Relaxed structures from a DFT study of these cases:
- a 2-atom Pt cluster on hydroxylated monoclinic HfO2(-111), with 2.3 terminal OH and 2.3 bridging OH per nm²
- a single Pt adatom on hydroxylated monoclinic HfO2(-111), with 2.3 terminal OH and 2.3 bridging OH per nm²
- a 3-atom Pt cluster on hydroxylated monoclinic HfO2(-111), with 2.3 terminal OH and 2.3 bridging OH per nm²
- a 4-atom Pt cluster on hydroxylated monoclinic HfO2(-111), with 2.3 terminal OH and 2.3 bridging OH per nm²
- a 5-atom Pt cluster on hydroxylated monoclinic HfO2(-111), with 2.3 terminal OH and 2.3 bridging OH per nm²
- a 6-atom Pt cluster on hydroxylated monoclinic HfO2(-111), with 2.3 terminal OH and 2.3 bridging OH per nm²

They can include metastable forms and reference structures, such as a clean host or a free molecule. Learned potentials proposed many of the starting structures, and made any amorphous part.

A slab (H12Hf36O78Pt), relaxed in r2SCAN+rVV10 with the first 45 atoms held:
127
Lattice="11.8704 0 0 -4.9449 11.0328 0 0 0 29.8" pbc="T T F"
H 5.752 0.768 2.002
H 0.146 4.445 2.002
H 6.412 8.123 2.002
O 6.536 0.736 2.554
O 0.931 4.414 2.554
O 7.197 8.091 2.554
H 7.313 2.318 2.788
H 1.708 5.995 2.788
H -3.897 9.673 2.788
O 7.826 3.063 3.194
O 2.221 6.74 3.194
O -3.384 10.418 3.194
O 10.59 0.437 3.717
O 4.985 4.115 3.717
O -0.62 7.792 3.717
O 4.18 0.523 3.891
O -1.425 4.201 3.891
O 4.84 7.878 3.891
O 1.743 1.993 4.308
Hf 9.5 2.306 4.263
O 8.008 5.67 4.308
Hf 3.895 5.984 4.263
O 2.403 9.348 4.308
Hf -1.71 9.662 4.263
Hf 6.26 0.164 4.484
O 8.253 0.694 4.527
Hf 3.756 2.563 4.467
Hf 0.655 3.842 4.484
O 2.648 4.372 4.527
Hf -1.849 6.241 4.467
Hf 6.92 7.519 4.484
O -2.957 8.05 4.527
Hf 4.416 9.918 4.467
Hf 0.508 0.409 4.787
Hf 6.773 4.087 4.787
Hf 1.168 7.764 4.787
O 5.818 2.115 5.187
O 0.212 5.793 5.187
O 6.478 9.47 5.187
O -0.556 2.245 5.378
O 5.71 5.923 5.378
O 0.105 9.6 5.378
O 8.502 3.201 5.728
O 2.897 6.879 5.728
O -2.708 10.556 5.728
O 3.704 2.777 6.43
O -1.912 6.457 6.436
O 4.377 10.139 6.435
O 6.621 0.146 6.792
O 1.002 3.836 6.777
O 7.287 7.521 6.805
O 0.199 0.295 6.949
O 6.475 3.982 6.943
O 0.859 7.654 6.935
Hf 5.486 1.98 7.302
Hf -0.12 5.657 7.286
Hf 6.163 9.338 7.299
Hf -0.264 2.282 7.549
Hf 6.001 5.965 7.547
O 4.234 0.409 7.582
O -1.391 4.088 7.605
O 4.889 7.766 7.578
Hf 0.386 9.628 7.551
O 9.63 1.667 7.718
O 4.037 5.363 7.696
Hf 2.911 7.174 7.744
O -1.594 9.041 7.682
Hf 8.51 3.486 7.754
Hf -2.693 10.875 7.756
Hf 8.354 0.102 7.987
Hf 2.755 3.804 7.972
Hf -2.851 7.489 8.015
O 1.763 1.822 8.33
O 2.444 9.145 8.335
O 8.033 5.469 8.363
O 7.223 1.945 8.518
O 1.628 5.642 8.49
O -3.966 9.332 8.564
O -1.075 6.665 8.841
O 4.538 2.988 8.857
O 5.17 10.254 8.876
O -0.263 2.59 9.574
O 6.021 6.312 9.587
O 0.387 9.819 9.585
O 8.787 3.521 9.927
O 3.227 7.2 9.911
O -2.292 10.974 9.867
O 2.435 3.696 10.051
O -3.205 7.355 10.128
O 3.062 11.01 10.086
Hf 1.477 1.74 10.523
Hf 7.752 5.362 10.494
Hf 2.146 9.011 10.485
O 0.198 0.14 10.749
O 5.512 1.399 10.826
Hf 7.556 1.914 10.8
Hf 4.489 3.266 10.834
O -0.004 5.054 10.751
Hf 1.987 5.611 10.807
Hf -1.107 6.858 10.796
Hf -3.544 9.408 10.827
Hf 5.156 10.578 10.819
Hf -1.272 3.468 11.036
O 6.497 3.782 10.969
O 0.918 7.429 10.997
Hf 5.019 7.173 11.061
O 6.365 8.79 11.062
Hf -0.564 10.748 11.109
O -1.523 8.818 11.332
O 9.646 1.557 11.391
O 4.073 5.295 11.427
O -2.354 5.33 11.584
O 3.939 9.001 11.55
O 3.155 2.014 11.811
O 0.359 2.713 12.124
O 6.659 6.29 12.146
O 1.151 10.015 12.101
H 0.898 3.45 12.523
H 1.644 10.771 12.515
Pt 2.406 0.327 12.733
O 7.311 1.335 12.733
O 1.708 4.984 12.722
H 7.165 6.894 12.699
O -3.501 9.581 13.047
H 8.112 1.305 13.261
H 2.503 4.902 13.255
H -2.825 9.01 13.433

A slab (H12Hf36O78Pt), relaxed in PBEsol with the first 45 atoms held:
127
Lattice="11.8704 0 0 -4.9449 11.0328 0 0 0 29.8" pbc="T T F"
H 5.752 0.768 2.002
H 0.146 4.445 2.002
H 6.412 8.123 2.002
O 6.536 0.736 2.554
O 0.931 4.414 2.554
O 7.197 8.091 2.554
H 7.313 2.318 2.788
H 1.708 5.995 2.788
H -3.897 9.673 2.788
O 7.826 3.063 3.194
O 2.221 6.74 3.194
O -3.384 10.418 3.194
O 10.59 0.437 3.717
O 4.985 4.115 3.717
O -0.62 7.792 3.717
O 4.18 0.523 3.891
O -1.425 4.201 3.891
O 4.84 7.878 3.891
O 1.743 1.993 4.308
Hf 9.5 2.306 4.263
O 8.008 5.67 4.308
Hf 3.895 5.984 4.263
O 2.403 9.348 4.308
Hf -1.71 9.662 4.263
Hf 6.26 0.164 4.484
O 8.253 0.694 4.527
Hf 3.756 2.563 4.467
Hf 0.655 3.842 4.484
O 2.648 4.372 4.527
Hf -1.849 6.241 4.467
Hf 6.92 7.519 4.484
O -2.957 8.05 4.527
Hf 4.416 9.918 4.467
Hf 0.508 0.409 4.787
Hf 6.773 4.087 4.787
Hf 1.168 7.764 4.787
O 5.818 2.115 5.187
O 0.212 5.793 5.187
O 6.478 9.47 5.187
O -0.556 2.245 5.378
O 5.71 5.923 5.378
O 0.105 9.6 5.378
O 8.502 3.201 5.728
O 2.897 6.879 5.728
O -2.708 10.556 5.728
O 3.704 2.779 6.43
O -1.913 6.461 6.436
O 4.377 10.14 6.434
O 6.62 0.148 6.792
O 0.999 3.839 6.778
O 7.285 7.522 6.806
O 0.2 0.296 6.945
O 6.478 3.981 6.942
O 0.861 7.654 6.932
Hf 5.481 1.975 7.296
Hf -0.125 5.653 7.279
Hf 6.162 9.333 7.293
Hf -0.262 2.285 7.548
Hf 6.003 5.968 7.545
Hf 0.387 9.63 7.547
O 4.229 0.407 7.577
O -1.397 4.087 7.596
O 4.884 7.765 7.57
O 9.627 1.669 7.722
O 4.037 5.364 7.702
Hf 2.905 7.173 7.744
O -1.594 9.043 7.687
Hf 8.504 3.484 7.754
Hf -2.701 10.875 7.76
Hf 8.354 0.104 7.988
Hf 2.755 3.806 7.973
Hf -2.853 7.496 8.022
O 1.754 1.824 8.332
O 2.438 9.145 8.334
O 8.026 5.47 8.366
O 7.217 1.941 8.523
O 1.625 5.641 8.492
O -3.97 9.332 8.561
O -1.079 6.663 8.836
O 4.534 2.982 8.855
O 5.169 10.251 8.87
O -0.272 2.6 9.571
O 6.018 6.322 9.585
O 0.382 9.816 9.58
O 8.774 3.52 9.928
O 3.222 7.199 9.91
O -2.294 10.973 9.867
O 2.435 3.7 10.044
O -3.204 7.361 10.13
O 3.062 11.01 10.079
Hf 1.469 1.75 10.531
Hf 7.745 5.358 10.492
Hf 2.142 9.009 10.485
O 0.19 0.147 10.75
O 5.496 1.404 10.846
Hf 7.549 1.914 10.789
Hf 4.476 3.264 10.833
O -0.009 5.062 10.756
Hf 1.984 5.616 10.796
Hf -1.116 6.854 10.79
Hf -3.542 9.425 10.835
Hf 5.151 10.576 10.812
Hf -1.272 3.468 11.04
O 6.488 3.78 10.975
O 0.914 7.428 11.004
Hf 5.016 7.173 11.061
O 6.368 8.797 11.085
Hf -0.554 10.729 11.114
O 9.632 1.559 11.395
O 4.062 5.301 11.432
O -1.526 8.815 11.352
O 3.941 9.001 11.54
O -2.359 5.332 11.575
O 3.131 2.047 11.832
O 0.359 2.739 12.115
O 6.649 6.285 12.143
O 1.166 10.03 12.09
H 0.917 3.52 12.489
H 1.674 10.834 12.476
Pt 2.408 0.346 12.711
O 7.308 1.246 12.707
O 1.697 4.912 12.695
H 7.16 6.919 12.673
O -3.482 9.611 13.049
H 8.141 1.188 13.204
H 2.516 4.798 13.206
H -2.773 9.034 13.39

A slab (H12Hf36O78Pt), relaxed in rev-vdW-DF2 with the first 45 atoms held:
127
Lattice="11.8704 0 0 -4.9449 11.0328 0 0 0 29.8" pbc="T T F"
H 5.752 0.768 2.002
H 0.146 4.445 2.002
H 6.412 8.123 2.002
O 6.536 0.736 2.554
O 0.931 4.414 2.554
O 7.197 8.091 2.554
H 7.313 2.318 2.788
H 1.708 5.995 2.788
H -3.897 9.673 2.788
O 7.826 3.063 3.194
O 2.221 6.74 3.194
O -3.384 10.418 3.194
O 10.59 0.437 3.717
O 4.985 4.115 3.717
O -0.62 7.792 3.717
O 4.18 0.523 3.891
O -1.425 4.201 3.891
O 4.84 7.878 3.891
O 1.743 1.993 4.308
Hf 9.5 2.306 4.263
O 8.008 5.67 4.308
Hf 3.895 5.984 4.263
O 2.403 9.348 4.308
Hf -1.71 9.662 4.263
Hf 6.26 0.164 4.484
O 8.253 0.694 4.527
Hf 3.756 2.563 4.467
Hf 0.655 3.842 4.484
O 2.648 4.372 4.527
Hf -1.849 6.241 4.467
Hf 6.92 7.519 4.484
O -2.957 8.05 4.527
Hf 4.416 9.918 4.467
Hf 0.508 0.409 4.787
Hf 6.773 4.087 4.787
Hf 1.168 7.764 4.787
O 5.818 2.115 5.187
O 0.212 5.793 5.187
O 6.478 9.47 5.187
O -0.556 2.245 5.378
O 5.71 5.923 5.378
O 0.105 9.6 5.378
O 8.502 3.201 5.728
O 2.897 6.879 5.728
O -2.708 10.556 5.728
O 3.699 2.776 6.445
O 4.371 10.137 6.449
O -1.918 6.455 6.451
O 6.623 0.145 6.808
O 1.004 3.835 6.793
O 7.289 7.521 6.82
O 0.198 0.291 6.965
O 6.474 3.977 6.959
O 0.858 7.65 6.952
Hf 5.484 1.979 7.317
Hf -0.122 5.655 7.301
Hf 6.16 9.336 7.315
O 4.228 0.407 7.607
Hf -0.263 2.281 7.575
O -1.396 4.085 7.626
Hf 6.002 5.964 7.572
O 4.883 7.763 7.599
Hf 0.387 9.627 7.577
O 9.628 1.661 7.736
O 4.035 5.356 7.714
O -1.597 9.035 7.699
Hf 8.503 3.478 7.773
Hf 2.903 7.166 7.763
Hf -2.701 10.867 7.778
Hf 8.351 0.095 8.021
Hf 2.753 3.797 8.007
Hf -2.854 7.482 8.049
O 1.759 1.817 8.365
O 8.029 5.464 8.397
O 2.439 9.14 8.369
O 1.621 5.634 8.528
O 7.216 1.937 8.556
O -3.973 9.324 8.6
O 4.541 2.982 8.895
O -1.073 6.657 8.878
O 5.17 10.245 8.914
O -0.275 2.582 9.614
O 6.01 6.303 9.628
O 0.374 9.809 9.625
O 3.225 7.19 9.95
O -2.295 10.967 9.911
O 8.784 3.512 9.966
O 2.433 3.688 10.1
O 3.057 11.001 10.134
O -3.209 7.346 10.175
Hf 7.748 5.352 10.543
Hf 2.14 9 10.534
Hf 1.473 1.731 10.574
O 0.19 0.134 10.802
O -0.006 5.041 10.802
Hf -1.113 6.844 10.845
O 5.509 1.387 10.881
Hf 7.553 1.906 10.861
Hf 4.483 3.253 10.886
Hf 1.985 5.604 10.87
Hf -3.547 9.401 10.887
Hf 5.148 10.563 10.87
O 6.492 3.775 11.031
Hf -1.277 3.453 11.099
Hf 5.013 7.159 11.124
O 0.912 7.421 11.061
O 6.361 8.779 11.123
Hf -0.57 10.733 11.172
O -1.529 8.806 11.404
O 9.639 1.546 11.463
O 4.066 5.284 11.499
O 3.93 8.987 11.62
O -2.36 5.318 11.653
O 3.149 2.004 11.881
O 0.358 2.705 12.19
O 6.657 6.275 12.215
O 1.149 10.004 12.167
H 0.901 3.455 12.594
H 1.649 10.772 12.585
Pt 2.394 0.313 12.807
O 7.299 1.318 12.805
O 1.695 4.97 12.796
H 7.168 6.885 12.773
O -3.523 9.563 13.122
H 8.106 1.287 13.344
H 2.494 4.892 13.341
H -2.843 8.984 13.513

A slab (H12Hf36O78Pt2), relaxed in r2SCAN+rVV10 with the first 45 atoms held:
128
Lattice="11.8704 0 0 -4.9449 11.0328 0 0 0 29.8" pbc="T T F"
H 5.752 0.768 2.002
H 0.146 4.445 2.002
H 6.412 8.123 2.002
O 6.536 0.736 2.554
O 0.931 4.414 2.554
O 7.197 8.091 2.554
H 7.313 2.318 2.788
H 1.708 5.995 2.788
H -3.897 9.673 2.788
O 7.826 3.063 3.194
O 2.221 6.74 3.194
O -3.384 10.418 3.194
O 10.59 0.437 3.717
O 4.985 4.115 3.717
O -0.62 7.792 3.717
O 4.18 0.523 3.891
O -1.425 4.201 3.891
O 4.84 7.878 3.891
O 1.743 1.993 4.308
Hf 9.5 2.306 4.263
O 8.008 5.67 4.308
Hf 3.895 5.984 4.263
O 2.403 9.348 4.308
Hf -1.71 9.662 4.263
Hf 6.26 0.164 4.484
O 8.253 0.694 4.527
Hf 3.756 2.563 4.467
Hf 0.655 3.842 4.484
O 2.648 4.372 4.527
Hf -1.849 6.241 4.467
Hf 6.92 7.519 4.484
O -2.957 8.05 4.527
Hf 4.416 9.918 4.467
Hf 0.508 0.409 4.787
Hf 6.773 4.087 4.787
Hf 1.168 7.764 4.787
O 5.818 2.115 5.187
O 0.212 5.793 5.187
O 6.478 9.47 5.187
O -0.556 2.245 5.378
O 5.71 5.923 5.378
O 0.105 9.6 5.378
O 8.502 3.201 5.728
O 2.897 6.879 5.728
O -2.708 10.556 5.728
O 3.689 2.768 6.439
O -1.884 6.456 6.435
O 4.352 10.112 6.434
O 6.603 0.155 6.774
O 1.019 3.848 6.805
O 7.274 7.503 6.803
O 0.21 0.303 6.94
O 6.459 3.969 6.938
O 0.858 7.646 6.949
Hf 5.488 1.98 7.287
Hf -0.101 5.662 7.303
Hf 6.127 9.342 7.329
Hf -0.273 2.285 7.542
O 4.222 0.408 7.626
O -1.378 4.09 7.587
Hf 5.986 5.948 7.559
O 4.886 7.758 7.606
Hf 0.395 9.636 7.553
O 9.633 1.69 7.665
Hf 8.515 3.483 7.737
O 4.001 5.365 7.675
O -1.579 9.02 7.694
Hf -2.69 10.849 7.738
Hf 2.911 7.198 7.763
Hf 8.363 0.118 7.982
Hf 2.751 3.809 8.013
Hf -2.851 7.449 7.974
O 8.06 5.462 8.311
O 2.402 9.176 8.344
O 1.766 1.798 8.353
O 7.228 1.952 8.5
O -3.955 9.311 8.503
O 1.634 5.662 8.575
O 4.523 2.988 8.84
O 5.192 10.402 8.837
O -1.096 6.587 8.882
O -0.259 2.617 9.586
O 5.981 6.048 9.591
O 0.344 9.886 9.601
O 8.823 3.503 9.903
O 3.289 7.317 9.91
O -2.444 10.868 9.908
O 2.385 3.668 10.127
O -3.222 7.304 10.08
O 3.071 11.019 10.063
Hf 7.747 5.29 10.448
Hf 1.47 1.683 10.477
O 6.157 8.666 10.453
Hf 2.088 9.086 10.55
O 5.568 1.344 10.738
Hf -3.722 9.266 10.697
Hf 7.564 1.907 10.812
Hf 4.485 3.17 10.795
Hf 2.042 5.726 10.831
Hf -1.146 6.889 10.83
O 0.823 7.486 10.81
O 0.218 0.09 10.921
Hf 5.131 10.632 10.871
O 6.507 3.711 10.997
O 0.077 5.1 11.045
Hf -0.661 10.811 11.047
Hf -1.26 3.486 11.058
Hf 5.054 7.048 11.125
O 4.057 5.131 11.341
O 9.656 1.609 11.422
O -1.711 8.905 11.442
O 3.226 1.641 11.587
O -2.342 5.307 11.555
O 3.665 9.503 11.947
O 0.373 2.593 12.139
O 6.77 6.232 12.085
O 0.937 10.05 12.153
H 7.236 6.894 12.619
H 1.487 10.773 12.554
O 7.279 1.29 12.724
H 0.879 3.168 12.722
Pt 3.048 7.689 12.797
O 7.611 8.857 12.797
O 2.081 5.891 13.03
Pt 5.555 9.037 13.022
H 8.07 1.177 13.258
H 2.755 5.31 13.401
H -3.671 9.091 13.521

A slab (H12Hf36O78Pt2), relaxed in r2SCAN+rVV10 with the first 45 atoms held:
128
Lattice="11.8704 0 0 -4.9449 11.0328 0 0 0 29.8" pbc="T T F"
H 5.752 0.768 2.002
H 0.146 4.445 2.002
H 6.412 8.123 2.002
O 6.536 0.736 2.554
O 0.931 4.414 2.554
O 7.197 8.091 2.554
H 7.313 2.318 2.788
H 1.708 5.995 2.788
H -3.897 9.673 2.788
O 7.826 3.063 3.194
O 2.221 6.74 3.194
O -3.384 10.418 3.194
O 10.59 0.437 3.717
O 4.985 4.115 3.717
O -0.62 7.792 3.717
O 4.18 0.523 3.891
O -1.425 4.201 3.891
O 4.84 7.878 3.891
O 1.743 1.993 4.308
Hf 9.5 2.306 4.263
O 8.008 5.67 4.308
Hf 3.895 5.984 4.263
O 2.403 9.348 4.308
Hf -1.71 9.662 4.263
Hf 6.26 0.164 4.484
O 8.253 0.694 4.527
Hf 3.756 2.563 4.467
Hf 0.655 3.842 4.484
O 2.648 4.372 4.527
Hf -1.849 6.241 4.467
Hf 6.92 7.519 4.484
O -2.957 8.05 4.527
Hf 4.416 9.918 4.467
Hf 0.508 0.409 4.787
Hf 6.773 4.087 4.787
Hf 1.168 7.764 4.787
O 5.818 2.115 5.187
O 0.212 5.793 5.187
O 6.478 9.47 5.187
O -0.556 2.245 5.378
O 5.71 5.923 5.378
O 0.105 9.6 5.378
O 8.502 3.201 5.728
O 2.897 6.879 5.728
O -2.708 10.556 5.728
O 3.713 2.782 6.434
O -1.901 6.453 6.431
O 4.356 10.132 6.434
O 6.618 0.168 6.801
O 1.009 3.822 6.793
O 7.269 7.51 6.778
O 0.202 0.3 6.941
O 0.869 7.657 6.941
O 6.466 3.968 6.951
Hf 5.496 1.985 7.302
Hf -0.113 5.657 7.294
Hf 6.149 9.336 7.285
Hf 5.998 5.958 7.547
Hf 0.389 9.641 7.542
O 4.223 0.412 7.583
Hf -0.279 2.278 7.569
O -1.376 4.091 7.597
O 4.88 7.766 7.603
O 9.612 1.685 7.681
O 4.025 5.346 7.712
O -1.579 9.04 7.694
Hf -2.697 10.854 7.75
Hf 8.518 3.511 7.757
Hf 2.908 7.168 7.753
Hf 8.356 0.125 8.003
Hf 2.748 3.78 7.989
Hf -2.853 7.473 7.976
O 8.029 5.489 8.334
O 1.764 1.795 8.351
O 2.425 9.152 8.353
O 1.628 5.625 8.507
O -3.976 9.31 8.496
O 7.239 1.967 8.572
O -1.056 6.68 8.841
O 5.197 10.352 8.834
O 4.499 2.907 8.871
O -0.295 2.502 9.606
O 5.999 6.263 9.571
O 0.411 9.983 9.574
O 8.881 3.585 9.889
O 3.189 7.209 9.923
O -2.395 10.882 9.913
O 8.015 0.001 10.107
O 2.411 3.66 10.094
O -3.165 7.353 10.066
Hf 1.457 1.676 10.502
Hf 7.72 5.389 10.516
Hf 2.141 9.055 10.494
O 6.447 3.804 10.725
O 6.261 8.741 10.744
Hf 7.632 2.023 10.813
Hf 4.475 3.22 10.823
O -0.046 5.08 10.781
Hf 1.966 5.601 10.8
Hf -1.088 6.939 10.8
Hf -3.617 9.284 10.797
Hf 5.166 10.55 10.787
O 0.253 0.077 11.004
O 5.664 1.429 10.983
Hf 4.995 7.156 11.031
O 0.901 7.465 10.952
Hf -1.266 3.457 11.135
Hf -0.596 10.842 11.053
O 9.682 1.493 11.36
O 4.051 5.247 11.391
O -1.537 8.955 11.407
O 3.257 1.645 11.562
O 3.919 9.025 11.575
O -2.349 5.514 11.673
O 0.455 2.691 12.114
O 6.641 6.407 12.114
O 1.041 9.977 12.12
H 0.958 3.431 12.533
H 7.172 7.149 12.512
H 1.593 10.625 12.594
O 1.708 5.056 12.739
O 7.979 8.667 12.719
O 7.603 1.019 12.879
Pt 8.598 4.112 12.869
H 8.565 0.93 13.012
H 2.504 5.032 13.277
H -3.102 8.616 13.265
Pt 7.14 2.507 14.014

A slab (H12Hf36O78Pt2, net moment 2 μB), relaxed in r2SCAN+rVV10 with the first 45 atoms held:
128
Lattice="11.8704 0 0 -4.9449 11.0328 0 0 0 29.8" pbc="T T F"
H 5.752 0.768 2.002
H 0.146 4.445 2.002
H 6.412 8.123 2.002
O 6.536 0.736 2.554
O 0.931 4.414 2.554
O 7.197 8.091 2.554
H 7.313 2.318 2.788
H 1.708 5.995 2.788
H -3.897 9.673 2.788
O 7.826 3.063 3.194
O 2.221 6.74 3.194
O -3.384 10.418 3.194
O 10.59 0.437 3.717
O 4.985 4.115 3.717
O -0.62 7.792 3.717
O 4.18 0.523 3.891
O -1.425 4.201 3.891
O 4.84 7.878 3.891
O 1.743 1.993 4.308
Hf 9.5 2.306 4.263
O 8.008 5.67 4.308
Hf 3.895 5.984 4.263
O 2.403 9.348 4.308
Hf -1.71 9.662 4.263
Hf 6.26 0.164 4.484
O 8.253 0.694 4.527
Hf 3.756 2.563 4.467
Hf 0.655 3.842 4.484
O 2.648 4.372 4.527
Hf -1.849 6.241 4.467
Hf 6.92 7.519 4.484
O -2.957 8.05 4.527
Hf 4.416 9.918 4.467
Hf 0.508 0.409 4.787
Hf 6.773 4.087 4.787
Hf 1.168 7.764 4.787
O 5.818 2.115 5.187
O 0.212 5.793 5.187
O 6.478 9.47 5.187
O -0.556 2.245 5.378
O 5.71 5.923 5.378
O 0.105 9.6 5.378
O 8.502 3.201 5.728
O 2.897 6.879 5.728
O -2.708 10.556 5.728
O 3.688 2.744 6.435
O -1.91 6.447 6.435
O 4.368 10.122 6.435
O 6.611 0.146 6.781
O 0.997 3.821 6.782
O 7.279 7.516 6.799
O 0.203 0.297 6.936
O 6.468 3.97 6.94
O 0.86 7.649 6.936
Hf 5.484 1.978 7.3
Hf -0.121 5.653 7.294
Hf 6.158 9.342 7.303
Hf -0.279 2.274 7.543
Hf 5.999 5.956 7.546
Hf 0.398 9.624 7.549
O 4.235 0.405 7.646
O -1.391 4.085 7.632
O 4.893 7.767 7.625
O 9.612 1.68 7.671
O 4.023 5.355 7.656
Hf 2.911 7.164 7.743
O -1.58 9.044 7.689
Hf 8.501 3.485 7.756
Hf -2.686 10.86 7.761
Hf 8.353 0.109 7.985
Hf 2.752 3.796 7.973
Hf -2.849 7.478 7.998
O 8.035 5.47 8.346
O 2.454 9.144 8.325
O 1.749 1.795 8.357
O 7.21 1.934 8.522
O 1.627 5.633 8.489
O -3.95 9.339 8.525
O 4.547 3.018 8.845
O -1.067 6.676 8.838
O 5.201 10.368 8.844
O -0.306 2.509 9.586
O 5.97 6.173 9.581
O 0.41 9.801 9.588
O 8.755 3.505 9.923
O 3.209 7.184 9.909
O 2.41 3.667 10.045
O -2.356 10.98 10.017
O -3.208 7.315 10.088
O 3.057 10.988 10.084
Hf 1.411 1.712 10.521
Hf 7.724 5.352 10.502
Hf 2.163 8.989 10.487
O -0.026 5.028 10.71
O 6.266 8.738 10.698
O 5.465 1.382 10.818
Hf 7.524 1.894 10.816
Hf 4.484 3.274 10.814
Hf 1.963 5.593 10.802
Hf -1.122 6.845 10.801
Hf -3.616 9.296 10.834
Hf 5.144 10.561 10.807
O 0.215 0.098 10.983
Hf -1.311 3.456 11.04
O 6.484 3.758 11.019
Hf 5.016 7.152 11.038
O 0.898 7.412 10.992
Hf -0.553 10.67 11.108
O -1.547 8.835 11.329
O 9.615 1.555 11.393
O 4.039 5.26 11.418
O -2.359 5.309 11.576
O 3.949 8.996 11.571
O 3.081 2.033 11.802
O 0.333 2.708 12.122
O 6.68 6.384 12.099
O 1.175 9.973 12.091
H 0.865 3.451 12.515
H 7.199 7.118 12.518
H 1.639 10.724 12.542
O 7.282 1.303 12.737
O 1.661 4.985 12.717
O 7.931 8.713 12.728
Pt 3.155 0.724 13.301
H 8.072 1.287 13.284
H 2.44 4.938 13.278
H -3.236 8.865 13.381
Pt -1.449 9.987 14.747

A slab (H12Hf36O78Pt2), relaxed in r2SCAN+rVV10 with the first 45 atoms held:
128
Lattice="11.8704 0 0 -4.9449 11.0328 0 0 0 29.8" pbc="T T F"
H 5.752 0.768 2.002
H 0.146 4.445 2.002
H 6.412 8.123 2.002
O 6.536 0.736 2.554
O 0.931 4.414 2.554
O 7.197 8.091 2.554
H 7.313 2.318 2.788
H 1.708 5.995 2.788
H -3.897 9.673 2.788
O 7.826 3.063 3.194
O 2.221 6.74 3.194
O -3.384 10.418 3.194
O 10.59 0.437 3.717
O 4.985 4.115 3.717
O -0.62 7.792 3.717
O 4.18 0.523 3.891
O -1.425 4.201 3.891
O 4.84 7.878 3.891
O 1.743 1.993 4.308
Hf 9.5 2.306 4.263
O 8.008 5.67 4.308
Hf 3.895 5.984 4.263
O 2.403 9.348 4.308
Hf -1.71 9.662 4.263
Hf 6.26 0.164 4.484
O 8.253 0.694 4.527
Hf 3.756 2.563 4.467
Hf 0.655 3.842 4.484
O 2.648 4.372 4.527
Hf -1.849 6.241 4.467
Hf 6.92 7.519 4.484
O -2.957 8.05 4.527
Hf 4.416 9.918 4.467
Hf 0.508 0.409 4.787
Hf 6.773 4.087 4.787
Hf 1.168 7.764 4.787
O 5.818 2.115 5.187
O 0.212 5.793 5.187
O 6.478 9.47 5.187
O -0.556 2.245 5.378
O 5.71 5.923 5.378
O 0.105 9.6 5.378
O 8.502 3.201 5.728
O 2.897 6.879 5.728
O -2.708 10.556 5.728
O 3.705 2.788 6.429
O -1.91 6.463 6.441
O 4.372 10.129 6.433
O 6.615 0.145 6.78
O 1.007 3.835 6.794
O 7.292 7.513 6.81
O 0.21 0.293 6.949
O 6.471 3.984 6.939
O 0.863 7.66 6.944
Hf 5.492 1.98 7.29
Hf -0.14 5.672 7.327
Hf 6.166 9.327 7.294
Hf -0.266 2.284 7.542
Hf 6.004 5.969 7.546
Hf 0.388 9.637 7.55
O 4.214 0.421 7.575
O -1.391 4.079 7.588
O 4.886 7.77 7.572
O 9.634 1.663 7.689
Hf 8.511 3.486 7.748
O 4.032 5.367 7.692
Hf 2.912 7.185 7.744
O -1.586 9.042 7.713
Hf -2.695 10.854 7.748
Hf 8.36 0.112 7.975
Hf 2.758 3.807 7.97
Hf -2.816 7.456 8.05
O 1.785 1.808 8.338
O 2.427 9.158 8.346
O 8.024 5.467 8.368
O 7.227 1.942 8.487
O 1.646 5.642 8.506
O -3.978 9.311 8.56
O 4.541 3 8.844
O -1.097 6.619 8.883
O 5.191 10.279 8.869
O -0.26 2.561 9.563
O 5.998 6.308 9.59
O 0.401 9.997 9.564
O 8.81 3.475 9.885
O 3.255 7.214 9.9
O -2.38 10.923 9.916
O 8.042 0.007 10.078
O 2.435 3.69 10.084
O -3.19 7.347 10.174
Hf 1.488 1.707 10.476
Hf 7.749 5.346 10.488
Hf 2.123 9.062 10.483
O 0.03 5.023 10.732
Hf 1.986 5.651 10.737
O 5.607 1.443 10.752
Hf 7.602 1.937 10.795
Hf 4.495 3.248 10.803
O 0.912 7.474 10.789
Hf -3.604 9.351 10.782
Hf 5.146 10.586 10.816
O 0.217 0.144 10.854
Hf -1.26 3.456 11.04
O 6.501 3.792 10.951
Hf -1.107 6.817 10.995
O 6.313 8.787 11.028
Hf 5.009 7.162 11.07
Hf -0.571 10.906 11.05
O -1.501 8.991 11.326
O 9.677 1.56 11.423
O 4.018 5.28 11.446
O 9.489 5.201 11.529
O 3.273 1.712 11.569
O 3.909 9.021 11.557
O 0.427 2.67 12.113
O 6.672 6.292 12.132
O 1.089 10.088 12.082
H 1.611 10.81 12.517
H 0.916 3.362 12.589
O 7.311 1.38 12.729
H 7.251 6.802 12.715
O 1.639 5.381 12.835
O -3.431 9.644 12.84
H 8.087 1.368 13.294
Pt -1.846 8.171 13.285
H 2.424 5.439 13.392
Pt -0.139 6.469 13.481
H -4.095 9.929 13.469
